{"compound": "monoclinic HfO2", "space_group": "P21/c", "system": "Sn–Ti complex (Sn_Hf–Ti_Hf), charge -1, spin 1/2, about C1 symmetry, nucleus: O with 1 Hf at 2.01 Å, 1 Ti at 2.04 Å and 1 Sn at 2.08 Å, 2.04 Å from the atom with the most spin", "method": "DD-PBE0 on HSE06 geometries", "a_iso(¹⁷O) [MHz]": 4.57, "anisotropic ¹⁷O hyperfine coupling constant b (A∥ = a + 2b) [MHz]": -1.58, "¹⁷O nuclear quadrupole coupling e²Qq/h [MHz]": 1.90, "net spin within the atom's Voronoi cell [electrons]": 0.013}
{"compound": "A-type La2O3", "system": "Sn on the La site, charge 0, spin 1/2, about C3v symmetry, nucleus: O with 5 La at 2.42 to 2.83 Å, 3.21 Å from the atom with the most spin, mean of 3 alike", "method": "HSE06", "remark": "this charge is never the stable one", "a_iso(¹⁷O) [MHz]": -12.7, "anisotropic ¹⁷O hyperfine coupling constant b (A∥ = a + 2b) [MHz]": -4.02, "¹⁷O nuclear quadrupole coupling e²Qq/h [MHz]": 1.05, "η_Q": 0.13, "net spin within the atom's Voronoi cell [electrons]": 0.035, "s-projected spin magnetization within the atom's PAW sphere [electrons]": 0.002}